gaseous FeCpMe(CO)2⁺, doublet, cation of: dicarbonyl(cyclopentadienyl)(methyl)iron
functional: ωB97X-D3(BJ)
charge on the Fe atom from Hirshfeld population analysis (HPA): 0.17 e
Hirshfeld charge of the cyclopentadienyl ligand: 0.44 e
Hirshfeld charge of the methyl ligand: 0.00 e
least positive Hirshfeld partial charge among the CO ligands: 0.18 e
highest Hirshfeld charge on any carbonyl ligand: 0.20 e
Hirshfeld spin density on Fe: 1.03